Simulation summary

We ran DFT (r2SCAN) on B2 CuBe and found that its average vacancy-set energy is 1.02 eV.
We ran hybrid DFT (HSE06) on InGaO3 (space group R-3, No. 148) and found that its calculated E_g^dir is 3.58 eV. Experimentally, InGaO3 (β-Ga2O3 type, C2/m) has a band gap of 3.3 eV (approximate).
We ran r2SCAN+rVV10 on KLaHf2S6 (space group Pmc21, No. 26) and found that its bulk modulus B is 78 GPa.
When Na6HgTe3 (space group I4/mmm, No. 139) is calculated with r2SCAN+rVV10, the shear modulus μ is 14 GPa and the E is 35 GPa.
We ran DFT (r2SCAN) on GaAlS3 (space group P31c, No. 159) and found that its volume is 21 Å^3/atom.
We ran DFT (r2SCAN) on the (101) face of Sm2FeRh5B2 (space group P4/mbm, No. 127) and found that its surface formation energy is 1.7 J/m².
We ran DFT (r2SCAN) on LiMoO2 (space group P-1, No. 2) and found that its crystal density is 6.10 g cm⁻³, its decomposition energy (negative if stable) is -9 meV/atom and its atomisation energy per atom is 5.33 eV per atom.
When the (119) surface of WAl3 (space group C2/m) is calculated with DFT (r2SCAN), the surface formation energy is 1.7 J/m².
We ran DFT (r2SCAN) on the (11-20) face of Pd5ZnAl5 (space group P3m1, No. 156) and found that its electron work function is 4.8 eV.
We ran DFT (r2SCAN) on the (0001) face of Mo2Au2CO2 (space group R-3m, No. 166) and found that its surface formation energy is 0.0 J/m².
We ran HSEsol on LiP3H2 (space group Cc, No. 9) and found that its E_form is -0.2 eV per atom.
When Zn2Ti3O8 (space group Pmn21, No. 31) is calculated with DFT (r2SCAN), the volume is 11 Å^3/atom.